We ran HSE06, on the structure from r2SCAN+rVV10 on Na2TiF6 (sodium fluorotitanate) in P321, trigonal and found that its electronic permittivity in HSE06 is 2.01.
We ran HSE06, on the structure from r2SCAN on double perovskite Ba2ScSbO6 and found that its electronic permittivity in HSE06 is 3.99.